Task: estimate the r2SCAN on r2SCAN+rVV10 geometries result for a free-standing (-111) film of 6 cation layers cut from monoclinic (P21/c) HfO2 (with 2 H2O taken up on each face, doped with 2 Gd for Hf and 1 O vacancy per 44 Å² cell, dopants in the outermost cation layer) (remark: the same calculation in r2SCAN+rVV10 missed its lab check).
Answer: segregation energy from the film's middle (negative if favorable) -1.008 eV per Gd